Simulation summary

La<sub>5</sub>PtIn<sub>2</sub> (No. 55) | r2SCAN | second-order elastic constant C<sub>11</sub> 39.8 GPa | second-order elastic constant C<sub>12</sub> 40.4 GPa | second-order elastic constant C<sub>13</sub> 39.6 GPa | second-order elastic constant C<sub>22</sub> 67.0 GPa | second-order elastic constant C<sub>23</sub> 40.5 GPa | second-order elastic constant C<sub>33</sub> 78.4 GPa
GdTl (No. 123) | r2SCAN | second-order elastic constant C<sub>11</sub> 67.3 GPa | second-order elastic constant C<sub>12</sub> 52.2 GPa | second-order elastic constant C<sub>13</sub> 47.3 GPa | second-order elastic constant C<sub>33</sub> 89.7 GPa | second-order elastic constant C<sub>44</sub> 41.0 GPa | second-order elastic constant C<sub>66</sub> 29.6 GPa
BaSrAu2Bi2 (P-3m1) | r²SCAN+rVV10 | second-order elastic constant C<sub>11</sub> 113 GPa | second-order elastic constant C<sub>12</sub> 54.8 GPa | second-order elastic constant C<sub>13</sub> 21.4 GPa | second-order elastic constant C<sub>33</sub> 55.3 GPa | second-order elastic constant C<sub>44</sub> 23.7 GPa | second-order elastic constant C<sub>14</sub> 5.2 GPa
Bi<sub>6</sub>IrO<sub>12</sub> (No. 148) | r2SCAN | second-order elastic constant C<sub>15</sub> -6.0 GPa